Calculated properties

formula	case	functional	remark	result
low quartz (silicon dioxide)	complex formed by a F-for-O substitution and a P-for-Si substitution, charge +1, spin 1/2, about C1 symmetry, nucleus: O with 1 P at 1.53 Å and 1 Si at 1.68 Å, 1.53 Å from the atom with the most spin	r2SCAN on HSE06 geometries	this charge is never the stable one	¹⁷O quadrupolar coupling constant C$_{Q}$ -6.96 MHz; spin density integrated over the atom's Voronoi cell 0.103 electrons
an adatom of Cu on free-standing monolayer 2H-WS2	-	HSE06	such sites, shapes and spins missed their lab check	total spin magnetisation (q = +1) 0.0 Bohr magnetons; nearest-neighbour Cu–S distance in charge state +1 2.27 Å; Δz of Cu above the outermost atomic plane (q = +1) 1.27 Å; Bader charge of Cu for the defect in charge state +1 0.60 e; total spin magnetisation (q = 0) 1 Bohr magnetons; nearest-neighbour Cu–S distance in charge state 0 2.34 Å